AlSc2Y2N5 [R3m] by SevenNet-l3i5 (machine-learned potential) → shear modulus (VRH average) 97.82 GPa, Hill-averaged Young's modulus 248.2 GPa, elastic constant C11 302.1 GPa, elastic constant C12 126.3 GPa, elastic constant C13 97.63 GPa, elastic constant C33 363.4 GPa
SnGe2S3 [Cm] by GGA-PBE → density ρ 4.227 g/cc, avg. NN distance rNN 2.510 angstrom, a-axis length 17.61 angstrom, b-axis length 3.781 angstrom, lattice parameter c 4.290 angstrom, β (conventional cell) 97.93 degrees
ordered Ga0.625Al0.375Se [P3m1], +3% biaxial strain in the (0001) plane by PBE+D3(BJ) → effective mass of electrons 0.11 m_e
ordered MgSn0.5Si0.5N2 [I-4], -1.6% uniaxial strain along [001] by PET-OMAD-S+D3(BJ) (machine-learned potential) → strain energy Es 0.427 meV/atom, uniaxial stress (+ tensile, − compressive) -0.792 GPa
FeRuSr2O6 [P4/mmm], +0.75% uniaxial strain along [110] by rSCAN → net spin moment 0.70 μB/atom
Si4C3Ge [Cm], +3.6% shear strain between [100] and [010] by PET-OMat-S (machine-learned potential) → strain energy Es 5.264 meV/atom, τ 3.603 GPa
Pb2Si4C3Ge3 [P3m1] by r²SCAN+rVV10 → cell volume per atom 17.8 Å³ per atom
CSi9 [R3m] by GGA-PBEsol → cell volume per atom 18.1 Å³ per atom